HSE06 on r²SCAN geometries run on underdense amorphous InGaZnO4 of density 4.75 g/cm³, Ga atom (neighbours O at 1.81, 1.87 and 1.87 Å; H at 1.61 Å; nearest metal Zn at 3.03 Å; 1.61 Å from the defect) at an O vacancy holding one H (charge -1; as H on metal; the missing O was bonded to 2 Ga and 1 Zn; nearest metals Zn at 1.7 Å, Ga at 1.7 Å, Ga at 2.9 Å, Ga at 3.5 Å and In at 3.8 Å) (remark: such values missed their lab check; a learned potential made the glass; metals trap two of the electrons, and in HSE06 such forms are almost never as stable as charge +1) finished: C_Q (e²qQ/h) of ⁷¹Ga = 11.0 MHz, EFG asymmetry parameter η = 0.88
r²SCAN run on amorphous Ga2O3, Ga atom (bonded to 6 O; 3.31 Å from the defect) at an O vacancy holding one H (charge -1; as H on metal; the missing O was bonded to 3 Ga; nearest metals Ga at 1.1 Å, Ga at 1.6 Å, Ga at 2.5 Å, Ga at 3.1 Å and Ga at 3.4 Å) (remark: such values missed their lab check; a learned potential made the glass; metals trap two of the electrons, and in HSE06 such forms are almost never as stable as charge +1) finished: C_Q (e²qQ/h) of ⁷¹Ga = 8.5 MHz, EFG asymmetry parameter η = 0.56
r²SCAN run on amorphous multicomponent oxide with In, Ga and Zn cations in a mole ratio of 1:3:6, Ga atom (bonded to 4 O; 3.07 Å from the defect) at an O vacancy (charge +2; the missing O was bonded to 1 In, 2 Ga and 1 Zn; nearest metals Zn at 2.3 Å, In at 2.6 Å, Ga at 2.8 Å, Ga at 2.9 Å and Ga at 3.1 Å) (remark: such values missed their lab check; a learned potential made the glass; the sign means little, as η is near 1) finished: C_Q (e²qQ/h) of ⁷¹Ga = 9.6 MHz, EFG asymmetry parameter η = 0.92
LAK on r²SCAN geometries run on amorphous In-Ga-Zn oxide (In:Ga:Zn = 1:2:1), Ga atom (bonded to 5 O at 1.88 to 2.04 Å) (the lower in coupling of 2 such), defect-free, quenched sample 4 (remark: such values missed their lab check; a learned potential made the glass) finished: C_Q (e²qQ/h) of ⁷¹Ga = -10.8 MHz
LAK on r²SCAN geometries run on amorphous multicomponent oxide with In, Ga and Zn cations in a mole ratio of 1:3:2, Ga atom (bonded to 5 O; 3.19 Å from the defect) at interstitial H (charge -1; as H on metal; nearest metals In at 1.8 Å, Ga at 2.7 Å, Ga at 2.7 Å, Zn at 2.8 Å and Zn at 2.9 Å) (remark: such values missed their lab check; a learned potential made the glass; usually not the lowest form at this charge) finished: C_Q (e²qQ/h) of ⁷¹Ga = 15.2 MHz
r²SCAN run on amorphous In-Ga oxide (In:Ga = 1:2), Ga atom (neighbours O at 1.84, 1.93, 1.94, 1.97 and 1.99 Å; nearest metal Ga at 3.02 Å; 2.48 Å from the defect) at interstitial H (charge +1; as a hydroxyl; nearest metals Ga at 2.5 Å, Ga at 2.5 Å, Ga at 2.7 Å, Ga at 3.3 Å and Ga at 3.5 Å) (remark: such values missed their lab check; a learned potential made the glass; the sign means little, as η is near 1) finished: C_Q (e²qQ/h) of ⁷¹Ga = -11.2 MHz, EFG asymmetry parameter η = 0.94
HSE06 on r²SCAN geometries run on a-In-Ga-O (cation ratio In:Ga = 1:1), Ga atom (bonded to 5 O; 3.61 Å from the defect) at an O vacancy holding two H (charge 0; as two H on metals; the missing O was bonded to 1 In and 2 Ga; nearest metals Ga at 1.8 Å, In at 2.1 Å, Ga at 2.9 Å, Ga at 3.0 Å and Ga at 3.3 Å) (remark: such values missed their lab check; a learned potential made the glass; includes a lasting rearrangement of the glass) finished: C_Q (e²qQ/h) of ⁷¹Ga = -10.4 MHz
HSE06 on r²SCAN geometries run on amorphous Ga-Zn oxide (Ga:Zn = 2:1), Ga atom (bonded to 4 O at 1.82 to 1.93 Å), defect-free, quenched sample 1 (remark: such values missed their lab check; a learned potential made the glass; the sign means little, as η is near 1) finished: C_Q (e²qQ/h) of ⁷¹Ga = 23.3 MHz
r²SCAN run on amorphous multicomponent oxide with In, Ga and Zn cations in a mole ratio of 1:1:4, Ga atom (bonded to 4 O at 1.84 to 1.90 Å), melt-quench model no. 1, without defects (remark: such values missed their lab check; a learned potential made the glass) finished: C_Q (e²qQ/h) of ⁷¹Ga = 32.8 MHz, EFG asymmetry parameter η = 0.10
LAK on r²SCAN geometries run on amorphous multicomponent oxide with In, Ga and Zn cations in a mole ratio of 4:2:3, Ga atom (bonded to 4 O; 2.52 Å from the defect) at interstitial H (charge -1; as H on metal; nearest metals Zn at 1.7 Å, In at 2.0 Å, Ga at 2.5 Å, Zn at 3.0 Å and In at 3.1 Å) (remark: such values missed their lab check; a learned potential made the glass; usually not the lowest form at this charge; includes a lasting rearrangement of the glass) finished: C_Q (e²qQ/h) of ⁷¹Ga = -8.3 MHz
r²SCAN run on amorphous multicomponent oxide with In, Ga and Zn cations in a mole ratio of 2:1:1, Ga atom (neighbours O at 1.79, 1.85, 1.86 and 1.99 Å; nearest metal Zn at 2.88 Å; 2.07 Å from the defect) at an O vacancy (charge +2; the missing O was bonded to 1 In, 1 Ga and 1 Zn; nearest metals Ga at 2.1 Å, Zn at 2.1 Å, In at 2.3 Å, In at 3.7 Å and In at 3.8 Å) (remark: such values missed their lab check; a learned potential made the glass) finished: C_Q (e²qQ/h) of ⁷¹Ga = 38.3 MHz, EFG asymmetry parameter η = 0.42
HSE06 on r²SCAN geometries run on amorphous In-Ga-Zn oxide (In:Ga:Zn = 1:1:2), Ga atom (neighbours O at 1.85, 1.86 and 1.86 Å; H at 1.58 Å; nearest metal Zn at 2.89 Å; 1.58 Å from the defect) at interstitial H (charge -1; as H on metal; nearest metals Ga at 1.6 Å, Zn at 2.1 Å, Zn at 3.0 Å, In at 3.2 Å and Zn at 3.3 Å) (remark: such values missed their lab check; a learned potential made the glass; usually not the lowest form at this charge; includes a lasting rearrangement of the glass) finished: C_Q (e²qQ/h) of ⁷¹Ga = -16.2 MHz, EFG asymmetry parameter η = 0.34